DFT results

diamond-cubic Ge (space group Fd-3m), N on Ge's site, at the measured lattice, charge -1, atom: Ge with 1 N at 1.94 Å and 3 Ge at 2.44 to 2.53 Å, 1.9 Å from the defect | r²SCAN ΔSCF (remark: such values missed their lab check; one k-point can split like atoms by about 0.3 eV) | Ge 2p XPS chemical shift relative to the defect-free host 0.27 eV | initial-state contribution to the Ge 2p core-level shift relative to the perfect crystal 0.15 eV | final-state contribution to the Ge 2p core-level shift relative to the perfect crystal 0.12 eV